DFT results

H2O(ad) on a Ru(10-15) slab preloaded with 1.8 C5H4Et groups per nm², 1.69 nm² of surface per periodic cell; rev-vdW-DF2; net charge of the adsorbed species by Bader analysis -0.03 e; change in work function due to adsorption 0.00 eV; highest adsorbate normal-mode frequency (harmonic approximation) 3497 1/cm
AlH(CH3) on the Al-terminated (110) surface of D0₂₃ ZrAl3; rev-vdW-DF2; net charge of the adsorbed species by Bader analysis -0.56 e; ΔWF on adsorption, 1.47 nm² per adsorbate -0.01 eV; highest adsorbate normal-mode frequency (harmonic approximation) 3015 1/cm
Ni(EtCp)2 adsorbed on Al/Ni-terminated NiAl(110) precovered with 11.0 H per nm², 1.64 nm² of surface per periodic cell; rev-vdW-DF2; net charge of the adsorbed species by Bader analysis 0.14 e; change in work function due to adsorption -0.81 eV; highest adsorbate normal-mode frequency (harmonic approximation) 3152 1/cm
MoOCl4 adsorbed on Mo(110) precovered with 5.3 CO per nm², 1.12 nm² cell; rev-vdW-DF2 (remark: a pose with a barely broken bond is lower; an adsorbed state may be short-lived; it may split as it lands); net charge of the adsorbed species by Bader analysis -2.01 e; change in work function due to adsorption 0.51 eV; highest adsorbate normal-mode frequency (harmonic approximation) 470 1/cm
CHCHC adsorbed on the Al-terminated Ni2Al3(10-11) surface; rev-vdW-DF2; net charge of the adsorbed species by Bader analysis -2.90 e; ΔWF on adsorption, 1.21 nm² per adsorbate 0.17 eV; highest adsorbate normal-mode frequency (harmonic approximation) 3068 1/cm
Al(CH3)2Cl adsorbate on the CoAl(110) slab with mixed Al–Co termination and a pre-existing adlayer of 3.3 CH2CHCH2 units per nm², 0.91 nm² of surface per periodic cell; rev-vdW-DF2; net charge of the adsorbed species by Bader analysis -0.07 e; change in work function due to adsorption 0.45 eV; highest adsorbate normal-mode frequency (harmonic approximation) 3027 1/cm
Ni(CH2CHCH2)Cp adsorbed on Ni/Si-terminated NiSi(111) precovered with 4.3 I per nm², 1.16 nm² of surface per periodic cell; rev-vdW-DF2; net charge of the adsorbed species by Bader analysis -0.30 e; change in work function due to adsorption -0.87 eV; highest adsorbate normal-mode frequency (harmonic approximation) 3158 1/cm
PFO adsorbate on Pt(111); rev-vdW-DF2; net charge of the adsorbed species by Bader analysis 0.08 e; ΔWF on adsorption, 1.29 nm² per adsorbate 0.13 eV; highest adsorbate normal-mode frequency (harmonic approximation) 1011 1/cm
atomic H adsorbed on Si-terminated tetragonal WSi2(112) precovered with 7.2 H per nm², 1.24 nm² cell; rev-vdW-DF2 (remark: the layer rearranges into a higher form than its reference, and a lower one may exist); net charge of the adsorbed species by Bader analysis -0.63 e; change in work function due to adsorption -0.04 eV; highest adsorbate normal-mode frequency (harmonic approximation) 2061 1/cm
CH3CH2CH2CH2 adsorbed on the (131) surface of C54-phase TiSi2 with mixed Si/Ti termination (lattice parameters a < b < c); rev-vdW-DF2; net charge of the adsorbed species by Bader analysis -0.64 e; ΔWF on adsorption, 1.11 nm² per adsorbate -0.53 eV; highest adsorbate normal-mode frequency (harmonic approximation) 3016 1/cm
MoCl5 adsorbed on Si-terminated tetragonal MoSi2(112) precovered with 6.5 Cl per nm², 1.24 nm² cell; rev-vdW-DF2 (remark: the surface itself rearranges; the layer rearranges into a higher form than its reference, and a lower one may exist; an adsorbed state may be short-lived; may include a further rebuilding of the surface); net charge of the adsorbed species by Bader analysis -0.63 e; change in work function due to adsorption 0.13 eV; highest adsorbate normal-mode frequency (harmonic approximation) 418 1/cm
cyclo-C(CCH2)CCHCHCH adsorbed on the Co/Si-terminated CoSi2(110) surface; rev-vdW-DF2; net charge of the adsorbed species by Bader analysis -1.74 e; ΔWF on adsorption, 1.21 nm² per adsorbate -0.41 eV; highest adsorbate normal-mode frequency (harmonic approximation) 3130 1/cm
Rh(C2H4) adsorbate on the RhAl(110) slab with mixed Al–Rh termination and a pre-existing adlayer of 4.0 Al(CH3) units per nm², 1.01 nm² of surface per periodic cell; rev-vdW-DF2; net charge of the adsorbed species by Bader analysis -1.96 e; change in work function due to adsorption 0.13 eV; highest adsorbate normal-mode frequency (harmonic approximation) 3137 1/cm
H2 adsorbed on Ir(211) precovered with 2.2 hfac per nm², 1.82 nm² cell, hfac: hexafluoroacetylacetonate; rev-vdW-DF2 (remark: it may split as it lands); net charge of the adsorbed species by Bader analysis -0.01 e; change in work function due to adsorption -0.15 eV; highest adsorbate normal-mode frequency (harmonic approximation) 4146 1/cm
hydrogen adatom on oxygen-precovered rhodium (211) (5.6 × 10¹⁴ O atoms/cm²), 1.07 nm² of surface per periodic cell; rev-vdW-DF2 (remark: the search may have missed a lower arrangement of the layer); net charge of the adsorbed species by Bader analysis -0.11 e; change in work function due to adsorption 0.03 eV; highest adsorbate normal-mode frequency (harmonic approximation) 1346 1/cm
Hf(NH2)Br4/HfN(100) with mixed Hf/N termination; rev-vdW-DF2; net charge of the adsorbed species by Bader analysis -1.09 e; ΔWF on adsorption, 1.03 nm² per adsorbate 1.74 eV; highest adsorbate normal-mode frequency (harmonic approximation) 3411 1/cm
Ru(EtCp)2 adsorbed on hydroxylated wurtzite ZnO(0001), with 5.6 bridging OH per nm², molecularly adsorbed at 0.92 per nm²; r2SCAN+rVV10 (remark: the slab has an unscreened polarization field); net charge of the adsorbed species by Bader partitioning -0.03 e; ΔE_vac on adsorption -0.01 eV
MgCp2 adsorbed on a free monolayer of h-BN, coverage 0.74 per nm², intact; r2SCAN+rVV10; net charge of the adsorbed species by Bader partitioning 0.02 e; ΔE_vac on adsorption -0.07 eV
OH precursor or reactant on an unpassivated monoclinic WO3(001) surface, molecularly adsorbed at 0.92 per nm²; r2SCAN+rVV10; net charge of the adsorbed species by Bader partitioning -0.10 e; ΔE_vac on adsorption -0.08 eV; absolute Hirshfeld spin moment of the adsorbate 0.75 μ_B
InMe3 adsorbed on bare anatase TiO2(001), coverage 0.78 per nm², intact; r2SCAN+rVV10 (remark: partly dissociated, with a bond stretched by over 18%; the real surface's reconstruction is left out; the surface is metastable, as it has a lower form; at best metastable, as a reacted form is lower in r2SCAN+rVV10; a bond of the surface opens); net charge of the adsorbed species by Bader partitioning 0.26 e; ΔE_vac on adsorption -0.40 eV
Hf(NMe2)4 adsorbed on fluorinated bixbyite In2O3(111), with 10.1 F per nm², molecularly adsorbed at 0.56 per nm²; r2SCAN+rVV10 (remark: the gap nearly closes, so it's sensitive to the cell and method; one of several forms of this termination; a bond of the surface opens); net charge of the adsorbed species by Bader partitioning 0.52 e; ΔE_vac on adsorption -0.94 eV
Ti(N(CH3)2)2Cl2 adsorbed on Al-terminated γ-TiAl(110) precovered with 7.3 Cl per nm², 1.37 nm² of surface per periodic cell; rev-vdW-DF2 (remark: the surface itself rearranges; the layer rearranges into a lower form than its reference; the layer has a lower arrangement that the search missed; the search may have missed a lower arrangement of the layer; may include a further rebuilding of the surface; the layer is metastable); net charge of the adsorbed species by Bader analysis -0.04 e; change in work function due to adsorption -0.80 eV; highest adsorbate normal-mode frequency (harmonic approximation) 3038 1/cm
HCl on Si-terminated TaSi2(10-12) with 5.9 preadsorbed Si atoms per nm², 1.53 nm² of surface per periodic cell; rev-vdW-DF2 (remark: the search may have missed a lower arrangement of the layer); net charge of the adsorbed species by Bader analysis -0.07 e; change in work function due to adsorption 0.15 eV; highest adsorbate normal-mode frequency (harmonic approximation) 2567 1/cm
C2H2 adsorbate on Si-terminated NiSi2(111) bearing 7.8 O atoms nm⁻², 1.15 nm² of surface per periodic cell; rev-vdW-DF2 (remark: the surface itself rearranges; the layer rearranges into a lower form than its reference; an adsorbed state may be short-lived; the layer has a lower arrangement that the search missed; the search may have missed a lower arrangement of the layer; may include a further rebuilding of the surface); net charge of the adsorbed species by Bader analysis -1.31 e; change in work function due to adsorption -0.27 eV; highest adsorbate normal-mode frequency (harmonic approximation) 3008 1/cm